Computed values

* PtAl (P4/mmm), (110) surface, 13.7 Å film: DFT (PBEsol) near-Fermi-level density of states (DOS, window half-width ≈ 0.2 eV) 0.332 states/eV per atom
* NbCu (P63/mmc), (11-20) surface plane, 4.0 Å film: DFT (PBE) near-Fermi-level density of states (DOS, window half-width ≈ 0.2 eV) 1.029 states/eV per atom
* W2Mo (Fmmm), (001) surface, 6.7 Å film: DFT (PBE) near-Fermi-level density of states (DOS, window half-width ≈ 0.2 eV) 0.912 states/eV per atom
* BaSn5 (P6/mmm), (11-20) surface plane, 10.7 Å film: r2SCAN meta-GGA (remark: doubtful) near-Fermi-level density of states (DOS, window half-width ≈ 0.2 eV) 0.389 states/eV per atom